| Formula | Space group | Case | Method | Remark | Substitution energy E_sub [eV] |
|---|---|---|---|---|---|
| In3Ga4AsSb6 | Cm | S substituting for Sb (site 1 of 6), 1 in 18 | r2SCAN | doubtful | -0.64 |
| In5Al2Sb7 | Imm2 | Si substituting for Sb (site 3 of 4), 1 in 14 | HSE06 | doubtful: it includes the strain energy of another functional's geometry | 1.46 |
| trigonal Al2 Cu3 Hf2 Ni1 | #156 | W dopant on a Hf site (14-fold site), 1 in 8 | optB88-vdW | doubtful: it includes the strain energy of another functional's geometry | 2.22 |
| monoclinic I5 Nb1 | #14 | S dopant on an I site (site 2 of 5), 1 in 20 | rev-vdW-DF2 | doubtful: it includes the strain energy of another functional's geometry | 0.86 |
| monoclinic As1 B6 P5 | #8 | Se dopant on a P site (site 2 of 5), 1 in 10 | PBEsol | - | 2.19 |
| Hg2Zn6S5Se3 | R3m | Te substituting for Se (site 1 of 3), 1 in 9 | PET-OMat-S (machine-learned potential) | - | 0.70 |
| Cs2AuSb | Cmcm | Te substituting for Sb, 1 in 8 | r2SCAN | - | 0.03 |
| monoclinic O3 Sr2 Zn1 | #15 | Al dopant on a Zn site, 1 in 4 | AM05 | doubtful: it includes the strain energy of another functional's geometry | -1.81 |
| tetragonal Al5 Cu1 Ta2 | #123 | Zn dopant on a Cu site, 1 in 4 | PBEsol | - | -0.65 |
| tetragonal In1 N3 Sc2 | #123 | Se dopant on a N site (next to 1 In and 5 Sc), 1 in 24 | r2SCAN+D3(BJ)-ATM | - | 3.04 |
| MgZrRhIn | F-43m | Sc substituting for Zr, 1 in 16 | BLYP | doubtful: it includes the strain energy of another functional's geometry | -0.03 |
| monoclinic Co1 Ge1 Li2 S4 | #7 | As dopant on a S site (site 1 of 4), 1 in 16 | r2SCAN+rVV10 | doubtful: it includes the strain energy of another functional's geometry | 2.55 |
| rhombohedral C1 Ga1 Ti2 | #160 | Si dopant on a C site, 1 in 7 | PET-OMAD-S (machine-learned potential) | - | 3.13 |
| cubic Cu₃N | - | Nb dopant on a Cu site, 1 in 24 | PBEsol | doubtful | 0.82 |
| monoclinic Mo1 O4 Zn1 | #13 | Ir dopant on a Zn site, 1 in 4 | PBEsol | - | 3.03 |
| Sc2GeS | R-3m | Cl substituting for S, 1 in 7 | HSE06 | - | 0.98 |
| chalcopyrite CuBSe₂ | #122 | In dopant on a Cu site, 1 in 10 | AM05 | doubtful: it includes the strain energy of another functional's geometry | 2.53 |
| tetragonal YSi₂ | - | Ta dopant on an Y site, 1 in 10 | MACE-MPA-0 (machine-learned potential) | - | 2.96 |
| orthorhombic As3 Ga7 P4 | #44 | Pb dopant on a Ga site (next to 3 As and 1 P), 1 in 14 | WC | doubtful: it includes the strain energy of another functional's geometry | 2.05 |
| Zn2SiO4 | I-42d | C substituting for Zn, 1 in 8 | r2SCAN+D3(BJ) | - | 7.12 |
| Cr23C6-type Fe₂₃B₆ | - | C dopant on a B site, 1 in 6 | SevenNet-0 (machine-learned potential) | - | 0.89 |
| cubic F6 Mg1 Na1 Rb2 | #225 | Li dopant on a Mg site, 1 in 4 | WC | - | 5.59 |
| tetragonal Ca1 F8 Hf1 Li2 | #82 | O dopant on a F site (next to 1 Hf and 1 Li), 1 in 32 | PBEsol | - | 3.94 |
| monoclinic Au1 Ni1 Y1 | #14 | In dopant on an Au site, 1 in 8 | PBEsol | - | 0.39 |
| orthorhombic As2 Co1 La1 Ni1 | #67 | Si dopant on an As site (4-fold site), 1 in 12 | r2SCAN+SOC | - | 0.30 |
| tetragonal Au2 Ba4 O8 Sr1 | #139 | Na dopant on a Ba site, 1 in 12 | r2SCAN+D4 | doubtful: it includes the strain energy of another functional's geometry | 3.83 |
| Ni3Sn2 | C2/m | As substituting for Sn (6-fold site), 1 in 12 | r2SCAN | - | 0.17 |
| triclinic S7 Ta2 Te1 W2 | #1 | vanadium dopant on a Ta site (4-fold site), 1 in 4 | rVV10 | doubtful: it relaxed to a cell whose proportions differ from the given one's by over 8% | 0.36 |
| monoclinic Al1 La2 O1 Sr1 | #10 | N dopant on an O site, 1 in 6 | optB88-vdW | doubtful: it includes the strain energy of another functional's geometry | 2.67 |
| trigonal Al2 La1 Mg1 Pt2 | #164 | Cd dopant on a Mg site, 1 in 6 | PBEsol | - | 0.54 |
| tetragonal Cu1 Ga1 Ta4 | #124 | W dopant on a Ta site, 1 in 16 | r2SCAN+SOC | doubtful: it includes the strain energy of another functional's geometry | 0.62 |
| trigonal Mo3 S3 Se2 Te1 | #156 | P dopant on a Te site, 1 in 4 | r2SCAN+D3(BJ)-ATM | - | 0.05 |